{"compound": "HfSi2", "space_group": "Cmcm", "system": "interstitial N", "method": "r2SCAN", "remark": "not checked against measurements", "formation energy relative to that of N's most stable site (extreme Hf-rich limit, where a native defect costs no energy) [eV]": 0.79, "formation energy relative to that of N's most stable site (extreme Si-rich limit, where a native defect costs no energy) [eV]": 1.29, "formation energy relative to that of N's most stable site (chemical potentials midway between their two extremes) [eV]": 0.37}